Simulation summary

PBEsol predicts that FeRhAl2 (space group P4/mmm) has a density of states N(E) averaged over approximately E$_{F}$ ± 0.2 eV of 0.656 states/eV per atom, an average v$_{F}$ of 3.253 10⁵ m/s, a spin polarization around the Fermi energy of -54.98 %, a polycrystalline shear modulus in the Voigt-Reuss-Hill approximation of 118.1 GPa, a VRH Young's modulus of 296.4 GPa and an elastic modulus C$_{11}$ of 323.9 GPa.

LDA gives CaGaSn (space group P6$_{3}$/mmc) (under 3 GPa pressure) a density of states N(E) averaged over approximately E$_{F}$ ± 0.4 eV of 0.170 states/eV per atom.

r²SCAN+D3(BJ) gives C$_{7}$H$_{4}$NiO$_{2}$S$_{7}$ (space group C2/c) (remark: without LO-TO splitting) a highest-frequency Γ mode without LO–TO splitting of 3137 cm-1.

r2SCAN gives a 2D sheet of W$_{2}$S$_{2}$SeTe a calculated lowest direct bandgap of 1.554 eV.

vdW-DF-cx gives BaIr$_{2}$B$_{2}$ (space group I4/mmm) a density of states N(E) averaged over approximately E$_{F}$ ± 0.2 eV of 0.252 states/eV per atom.

HSE06 predicts that Na2ZnSiSe4 (space group I-42m) (on the lattice of Na2CdSiSe4) has a calculated lowest direct bandgap of 2.255 eV and a median photon energy of the optical transitions of 6.742 eV.

HSE06 predicts that Ag$_{2}$MgSiO$_{4}$ (space group I-4) (under 8 GPa pressure) has an a-axis lattice constant of 4.895 Å, a lattice constant c of 8.179 Å, a density of 5.628 g/cm^3, an average nearest-neighbor distance of 1.835 Å, a smallest first-neighbour distance of magnesium of 1.905 Å and a distance from magnesium to the furthest atom in its first coordination sphere of 1.905 Å.

PBEsol predicts that Mg2Co2Sn (space group P4/mbm) has an elastic modulus C$_{13}$ of 55.52 GPa, an elastic modulus C$_{33}$ of 124.7 GPa, an elastic modulus C$_{44}$ of 48.21 GPa, a maximum site-projected spin moment of 0.491 μB, a Poisson's ratio (Voigt–Reuss–Hill average) of 0.319 and a v$_{L}$ (polycrystal) of 5.057 km/s.